Calculated properties

When LiNpRh2 in P4/mmm is calculated with r2SCAN, the mean Bader charge (Li) is 0.84 e, the mean Bader charge (Np) is 1.15 e and the mean Bader charge (Rh) is -1.00 e.
We ran r2SCAN on C6 Hf5 Sc1 in C2/m and found that its mean Bader charge (Sc) is 1.73 e, its mean Bader charge (Hf) is 2.06 e and its mean Bader charge (C) is -2.00 e.
We ran r2SCAN on Ni2Pd4Zn in C2/m and found that its mean Bader charge (Ni) is 0.26 e, its mean Bader charge (Pd) is -0.26 e and its mean Bader charge (Zn) is 0.53 e.
We ran r2SCAN on As5 Zn6 in R-3c and found that its mean Bader charge (Zn) is 0.55 e and its mean Bader charge (As) is -0.66 e.
When Mg2 Pt4 Si3 in Cmce is calculated with r2SCAN, the mean Bader charge (Mg) is 1.66 e, the mean Bader charge (Pt) is -1.69 e and the mean Bader charge (Si) is 1.15 e.
When Y5Ru2Zn in I4/mcm is calculated with r2SCAN, the mean Bader charge (Y) is 1.34 e, the mean Bader charge (Ru) is -2.39 e and the mean Bader charge (Zn) is -1.90 e.
When In1 S5 Sr2 Te1 in Cmc2_1 is calculated with r²SCAN+rVV10, the mean Bader charge (Sr) is 1.56 e, the mean Bader charge (In) is 1.29 e, the mean Bader charge (Te) is 0.91 e and the mean Bader charge (S) is -1.06 e.
We ran r²SCAN+rVV10 on C17H19NO2 in Cc and found that its mean Bader charge (C) is 0.12 e, its mean Bader charge (H) is 0.08 e, its mean Bader charge (O) is -1.17 e and its mean Bader charge (N) is -1.08 e.